DFT results

a bilayer of BiTeBr (Te-Bi-Br from the bottom) on BiTeBr (Br-Bi-Te from the bottom) sliding from AcB CaB to AcB AbC stacking, sites lettered from the bottom, anions in capitals
functional: rev-vdW-DF2
remark: not checked against measurements
lattice constant (fixed at the lone layer's): 4.279 Å
change in the electrostatic potential step (vacuum above minus below): 90.1 mV
switchable 2D polarization (half the magnitude of the change in the vertical dipole per area): 0.399 pC/m
2D elastic constant C11 of one layer: 29.4 N/m
2D elastic constant C12 of one layer: 7.7 N/m

gas-phase dissociation VEt4⁺ (rearranged) → VEt3 + C2H5⁺
functional: ωB97M-V//ωB97X-D3(BJ)
remark: not checked against measurements
dissociation energy at 0 K: 4.39 eV

Nb on W's site in amorphous Ni55W45, mean over sites
functional: r2SCAN
remark: a learned potential made the glass
Bader charge of Nb: 1.01 e
Bader volume of Nb: 13.7 Å³
magnetic moment of Nb: 0 μB
distance from Nb to its nearest atom: 2.52 Å

the gas-phase ligand exchange ZrCl4 + SiF4 → ZrCl3F + SiClF3
functional: PW6B95-D3(BJ)//ωB97X-D3(BJ)
remark: not checked against measurements; part of the path wasn't followed, so the barrier may be higher
transition-state enthalpy at 298 K (relative to the separated reactants, singlet path): 62.7 kJ/mol

zinc-blende InP [F-43m], Mg on In's site next to a vacancy of P, charge +1, spin 1/2, about C3v symmetry, nucleus: P with 4 In at 2.55 to 2.56 Å, 6.31 Å from the atom with the most spin, mean of 6 alike
functional: r2SCAN on HSE06 geometries
remark: this charge is never the stable one; the isotropic part lacks core polarization
isotropic ³¹P hyperfine coupling a: 14.3 MHz
axial ³¹P hyperfine coupling b (A∥ = a + 2b): 1.40 MHz

Ni(CH3)Cl adsorbed on the Ni(111) surface
functional: rev-vdW-DF2
remark: this method missed its lab check
formation energy (against Ni(s), CH4(g), HCl(g) and H2(g)): -0.09 eV

Nb on Te's site in free-standing monolayer 2H-MoTe2
functional: HSE06
most stable charge with Fermi level in mid gap: 0.00 e
highest stable charge: 1 e
lowest stable charge: -1 e

cleavage of the Ge–O bond of Ge(OH)3-OH by HF in the presence of H3O⁺ in water, 3 further explicit waters, etchant at 1 mol/L, its parts already together, an alternative to the lowest path found, associative path
functional: PBE0-D3(BJ)/SMD//B3LYP-D4
remark: this method missed its lab check
Gibbs energy barrier at 25 °C (largest rise from the reactants or any minimum reached first): 37.6 kJ/mol

chlorinated HfO2(-111) (monoclinic) with 2.3 terminal Cl and 6.9 bridging Cl per square nanometre, one impact of a neutral 15 eV Ar atom, incident along the normal, aimed at a point 0.1 Å from the highest atom, which is Cl, on a line that passes 0.07 Å from Cl 2.1 Å above the top and 0.70 Å from Hf 0.2 Å below the top, slab at 0 K, at the moment of the greatest force on the projectile
functional: r2SCAN molecular dynamics
remark: one trajectory, not a mean
force on the projectile: 20.7 eV/Å
distance from the projectile to the nearest Cl atom: 1.82 Å
depth of the projectile (below the host's highest atom, negative above it): -3.68 Å

Ia-3 phase of In2O3 with boron incorporated at 3.12% of its indium sites (9.5×10²⁰ dopants per cm³), periodic array of neutral dopants, site beside 6 O, at the undoped r2SCAN lattice, site symmetry 1, no spin-orbit coupling
functional: TASK on r2SCAN geometries
remark: not checked against measurements; another form is close in energy, and other methods may prefer it
shift of the valence band edge on doping (aligned at the host's cores): 0.012 eV
spectral weight kept by the valence band edge: 78 %
share of the valence band edge on B: 0.0 %
shift of the conduction band edge on doping (aligned at the host's cores): 0.023 eV
spectral weight kept by the conduction band edge: 94 %
share of the conduction band edge on B: 0.3 %

W [Pm-3n], migration of the bromine interstitial
functional: RPBE on rescaled r2SCAN geometries
remark: not checked against measurements; the small cell strains the saddle, raising its energy
migration barrier for diffusion in three dimensions (without zero-point energy): 0.72 eV
migration barrier for diffusion in three dimensions (with zero-point energy from r2SCAN): 0.70 eV

a shorted capacitor of polar (Pca21) Hf0.5Zr0.5O2 (001) between ZrN(110) electrodes, 8 cation planes thick, ordered alloy, rock-salt ZrN strained to fit the film, abrupt single-domain model, polarization counted from cubic fluorite, planes counted from the interface that the polarization points away from
functional: r2SCAN+rVV10
remark: not checked against measurements; the electrode is strained by up to 6.4%; an electrode reconstructed
mean cation Bader charge in cation plane 1: 2.57 e
mean cation Bader charge in cation plane 2: 2.66 e
mean cation Bader charge in cation plane 3: 2.67 e
mean cation Bader charge in cation plane 4: 2.67 e
mean cation Bader charge in cation plane 5: 2.67 e
mean cation Bader charge in cation plane 6: 2.66 e

short-circuited Pt(111)/Hf0.5Zr0.5O2(111)/Pt(111) capacitor with the film in the ferroelectric Pca2_1 phase, 6 cation planes thick, ordered alloy, fcc Pt strained to fit the film, abrupt single-domain model, polarization counted from cubic fluorite, with Si in place of all the outermost cations at its top interface, polarized toward the top interface, at the interface that the polarization points away from
functional: r2SCAN+rVV10
remark: not checked against measurements; an electrode reconstructed
areal density of contacts from the film's O to the electrode's Pt: 6.6 per nm²
shortest length of contacts from the film's O to the electrode's Pt: 2.01 Å
mean length of contacts from the film's O to the electrode's Pt: 2.14 Å
areal density of contacts from the film's Zr to the electrode's Pt: 8.8 per nm²
shortest length of contacts from the film's Zr to the electrode's Pt: 2.99 Å
mean length of contacts from the film's Zr to the electrode's Pt: 3.31 Å

Nb diffusion in bulk Mo
functional: PBEsol
remark: the same calculation in r2SCAN missed its lab check
activation energy including any defect formation: 4.26 eV

NbAl3 [I4/mmm], substitutional iridium impurity at the niobium site
functional: r2SCAN
Bader charge of Ir: -3.57 e
magnetic moment of Ir: 0 μB
relaxation volume: -3.9 Å³
shortest Ir-Al distance: 2.47 Å

diamond-cubic Ge [Fd-3m], C on Ge's site next to N on Ge's site, at the measured lattice, charge 0, spin 1/2, about C3v symmetry, nucleus: Ge with 4 Ge at 2.45 Å, 5.78 Å from the atom with the most spin, mean of 3 alike
functional: DD-PBE0 on HSE06 geometries
remark: the isotropic part lacks core polarization
isotropic ⁷³Ge hyperfine coupling a: -2.84 MHz
axial ⁷³Ge hyperfine coupling b (A∥ = a + 2b): -0.87 MHz

clean Ta(110), ordered monolayer of the amine C18H39N (R-NH2 → RNH2*, R = octadecyl)
functional: BEEF-vdW on rev-vdW-DF2 geometries
remark: not checked against measurements; a small difference, which magnifies errors
reaction energy per added molecule (on going from 3.72 to 4.35 per nm², negative if favourable): -2.7 eV
reaction energy per added molecule (on going from 4.35 to 5.21 per nm², negative if favourable): -0.9 eV

Ru(CH3C(O)CHC(CH2)O)(acac)2(ads) → Ru(acac)2(ads) + CH3C(O)CHC(CH2)O(ads) on Ru(10-11), acac: acetylacetonate
functional: r2SCAN+rVV10//rev-vdW-DF2
remark: this method puts whole depositions too far uphill; close to its periodic image, so may depend on the cell's size
reaction energy (each species adsorbed separately): -0.70 eV

2H-WSe2 [P63/mmc], O on Se's site next to Ta on W's site, 2H polytype, at the measured lattice, charge -1, atom: O with 2 W at 2.07 Å and 1 Ta at 2.08 Å, part of the defect
functional: r2SCAN
Bader charge of O (ground state): -1.14 e

(101) surface of α-cristobalite SiO2 with a single-silanol density of 4.9 nm⁻², W atom (bonded to 2 O and 2 Cl, and to O of the surface) of intact adsorbed WO2Cl2, coverage 0.61 per nm²
functional: PBEsol ΔSCF on r2SCAN+rVV10 geometries
remark: not checked against measurements; less sure for a transition metal in a compound
core-level W 4f7/2 binding-energy shift (relative to W bonded to 2 O and 2 Cl in gaseous WO2Cl2): -0.72 eV

step HCOOH* → HCO* + OH* on the (211) surface of iridium precovered with 1.6 (Cp) per nm², 1.82 nm² cell
functional: rev-vdW-DF2
remark: this method missed its lab check on clean surfaces' barriers
activation barrier from the adsorbed reactant: 0.42 eV
reverse activation barrier from the separately adsorbed products: 1.22 eV

monoclinic ZrO2 [P2_1/c], substitutional niobium impurity at the zirconium site paired with a substitutional yttrium impurity at the zirconium site, charge +1, spin 1/2, about C1 symmetry
functional: PBEsol on HSE06 geometries
net spin on all the Nb atoms: 0.00 electrons
net spin on all the O atoms: 1.06 electrons
net spin on all the Y atoms: 0.00 electrons
net spin on all the Zr atoms: -0.05 electrons

amorphous In-Ga-O with In:Ga = 1:1, Ga atom (bonded to 6 O; to 4 O without the defect; 3.82 Å from the defect) at an O vacancy (charge 0; the missing O was bonded to 1 In and 2 Ga; nearest metals In at 1.3 Å, Ga at 1.6 Å, In at 3.5 Å, Ga at 3.5 Å and Ga at 3.5 Å)
functional: r2SCAN
remark: not checked against measurements; a learned potential made the glass; includes a lasting rearrangement of the glass; with the core hole its sign may differ
initial-state Ga 1s binding-energy shift (relative to its element's mean in the defect-free film): -0.04 eV
initial-state Ga 1s binding-energy shift (relative to the same atom without the defect): 0.07 eV

gas-phase dissociation CoCp(CO)(CNMe) → Co(CO)(CNMe) + Cp, CNMe: methyl isocyanide
functional: r2SCAN-D4//ωB97X-D3(BJ)
remark: not checked against measurements
bond dissociation energy at 0 K: 3.53 eV

hydroxylated (0001) slab of wurtzite ZnO (bridging OH: 5.6 nm⁻²), surface Zn atom (bonded to 4 O; 1.3 Å below the adsorbate-free surface's top heavy atom) beside intact adsorbed H2S, coverage 0.92 per nm²
functional: HSE06 ΔSCF on r2SCAN+rVV10 geometries
remark: its lab check passed, but had no case like this; the slab has an unscreened polarization field; the slab's own field lowers the top's lines by roughly 0.2 eV against the substrate's; at best metastable, as a reacted form is lower; a bond of the surface opens
core-level Zn 2p3/2 binding-energy shift (relative to the substrate's own line): 0.74 eV

zinc-blende GaP [F-43m], Te on P's site next to interstitial H, charge +1, spin 1/2, about Cs symmetry, nucleus: Ga with 4 P at 2.36 to 2.62 Å, with the most spin
functional: HSE06
remark: this charge is never the stable one
net spin on the atom (in its Voronoi cell): 0.257 electrons
net s spin on the atom (in its PAW sphere): 0.079 electrons
net p spin on the atom (in its PAW sphere): 0.158 electrons
net d spin on the atom (in its PAW sphere): 0.003 electrons

zircon-type HfSiO4, substitutional boron impurity at the silicon site paired with silicon on the hafnium site, charge 0, spin 1/2, about C1 symmetry, nucleus: Si with 4 O at 1.59 to 1.66 Å, 3.13 Å from the atom with the most spin
functional: DD-PBE0 on HSE06 geometries
remark: a lower, rearranged state exists; the isotropic part lacks core polarization
isotropic ²⁹Si hyperfine coupling a: 7.27 MHz
axial ²⁹Si hyperfine coupling b (A∥ = a + 2b): 0.79 MHz

Si(100)-(2×1), with one H on each dimer atom, reaction Si-H* + PCl3 → Si-PCl2* + HCl (ligand exchange on a hydrogen-ended surface), 1.18 nm² cell
functional: HSE06-D3(BJ)//r2SCAN+rVV10
remark: its k-points omit Γ, so the gap may be too wide
calculated gap of the thin slab with its surface states (before the step): 2.12 eV
highest occupied level of the slab (before the step, relative to vacuum): -5.50 eV
lowest unoccupied level of the slab (before the step, relative to vacuum): -3.38 eV
calculated gap of the thin slab with its surface states (at the transition state): 1.58 eV
calculated gap of the thin slab with its surface states (after the step, with any gaseous product gone): 2.12 eV
highest occupied level of the slab (after the step, with any gaseous product gone, relative to vacuum): -5.81 eV

reaction Co(iPr-dad)2* → Co(iPr-dad)* + iPr-dad* on Si-terminated CoSi2(111) precovered with 2.0 N(CH3)2 per nm², 1.49 nm² cell, iPr-dad: 1,4-diisopropyl-1,4-diazabutadiene
functional: harmonic transition-state theory on rev-vdW-DF2
remark: this method missed its lab check on clean surfaces' barriers; the barrier may be too high, as the path starts above the reactants' lowest state; DFT didn't follow the whole path; may be too fast, as any rise to the separated fragments isn't counted
log10 of the forward rate constant in s⁻¹ (200 °C): -8.6
log10 of the forward rate constant in s⁻¹ (300 °C): -5.5
log10 of the forward rate constant in s⁻¹ (400 °C): -3.3
log10 of the reaction probability per collision from the gas (300 °C, if the layer doesn't block it): -16.2

solid Sc(C5HMe4)3 (C5HMe4 has SMILES Cc1c(C)c(C)[cH-]c1C), molecular crystal, space group R-3, 2 formula units per primitive cell, hypothetical packing copied from the Lu analogue
functional: r2SCAN+rVV10//rev-vdW-DF2
remark: the same calculation in rev-vdW-DF2 missed its lab check on differences between like compounds
static sublimation energy (no vibrations): 158.7 kJ/mol
sublimation enthalpy at 298 K: 153.5 kJ/mol

the reaction cyclo[C(CH3)CH(Si)CHCHCH]* → (MeCp)* + Si* on Sc/Si-terminated ScSi(010) (axes c < a < b)
functional: harmonic transition-state theory on RPBE//rev-vdW-DF2
remark: no saddle, as the path falls straight to the products
log10 of the forward rate constant in s⁻¹ (200 °C): 10.6
log10 of the forward rate constant in s⁻¹ (300 °C): 10.9
log10 of the forward rate constant in s⁻¹ (400 °C): 11.1
log10 of the backward rate constant in s⁻¹ (300 °C, per site at unit coverages): -1.9

atomic Cl adsorbed on Si-terminated PtSi(011) (axes b < a < c) precovered with 3.8 CH2CHCH2 per nm², 1.58 nm² cell
functional: RPBE//rev-vdW-DF2
remark: the same calculation in rev-vdW-DF2 missed its lab check on clean surfaces
adsorption energy (negative if bound): -3.27 eV
change in adsorption energy from the clean surface (positive if weaker): 0.21 eV